DFT results

formula & space group & method & bulk modulus K [GPa] \\
\hline
orthorhombic K2[B(OH)3](C2O4) & Pnma & r2SCAN+rVV10 & 33 \\
monoclinic SiTe & C2 & r2SCAN+rVV10 & 21 \\
monoclinic V2Co4Ni3 & C2/m & r2SCAN & 199 \\
triclinic C8H9NO2S & P-1 & r2SCAN+rVV10 & 18 \\
orthorhombic Zr2Rh3Ir3 & Pmmm & r2SCAN & 259 \\
rhombohedral In4Bi3 & R-3 & r2SCAN+rVV10 & 42 \\
PrZnGa & P63/mmc & r2SCAN & 71 \\
trigonal Sr6PdPt2 & P-31m & r2SCAN & 29 \\